Computed values

[ωB97M-V/SMD//B3LYP-D4 with no outer waters] [Cr(OH)(H2O)4]⁺ cation in water, square pyramidal, quintet: Wiberg index for the chromium–hydroxide bond = 0.50, lowest Cr–H2O bond order (Wiberg) = 0.10, WBI_max(Cr–OH₂) = 0.25